First-principles data

Dissolved Rh in ZrC (#225) (Δμ$_{i}$ ≤ 0 and vacancy E$_{f}$ ≥ 0 as the only bounds on the rich limits, no limits from other compounds) was studied in r2SCAN meta-GGA (remark: this method missed its lab check; this route is in doubt), where its activation energy for Zr-vacancy-mediated diffusion at equilibrium under Zr-rich conditions, referenced to the most stable site equals 11.20 eV and its Q (V_Zr mechanism, equilibrium, C-rich, from the most stable site) equals 9.59 eV.